r²SCAN+rVV10 predicts that In2PAs (R3m) (+1.2% biaxial strain in the (0001) plane) (remark: doubtful: it includes the strain energy of another functional's geometry) has a strain energy Es of 10.52 meV atom⁻¹.

Stillinger-Weber (force field) predicts that CdZnSeTe (#156) (biaxially strained by -1.5% in the (10-10) plane) has a strain energy Es of 4.033 meV atom⁻¹ and an average in-plane stress (tensile positive) of -1.565 GPa.

DFT (PBE) predicts that In2GaSb3 (#156) has a lowest optical phonon frequency at Γ (imaginary shown as negative) of 29.21 1/cm.

SevenNet-l3i5 (machine-learned potential) predicts that ZrTa8AlC6 (#187) (biaxially strained by +0.8% in the (0001) plane) has a cell volume per atom of 13.5 Å3/atom.